Calculated properties

* Ag₂O₄SiZn (Pc, no. 7): r²SCAN shifted to the HSE06 gap calculated energy difference ΔE (absorption onset minus band gap) 0.37 eV, direct absorption onset at α = 10 μm⁻¹ 4.78 eV, direct optical absorption coefficient α at λ = 589 nm 0.00 per μm, theoretical maximum power conversion efficiency of a 0.5 μm thick solar cell from direct absorption 10.2 %